Simulation summary

crystal, space group, theory, result
CuW2Ta2, I4/mmm, MACE-MPA-0 (machine-learned potential), arithmetic mean of the Voigt and Reuss shear moduli 79.85 GPa; E_VRH 214.8 GPa; C11 334.6 GPa; C12 179.0 GPa; C13 186.7 GPa; C33 305.5 GPa
CdZn2Ge3As6, C2, PET-MAD-S 1.6 (machine-learned potential), arithmetic mean of the Voigt and Reuss shear moduli 33.70 GPa; E_VRH 85.90 GPa; frequency of the highest optical mode at Γ in the computed cell 271.7 cm⁻¹; excess enthalpy over a mechanical mixture of P-4m2 ZnGeAs2 and P-4m2 CdGeAs2 7.865 meV per atom; Poisson's ratio ν_H in the Hill approximation 0.275; polycrystalline P-wave velocity 4.500 km s⁻¹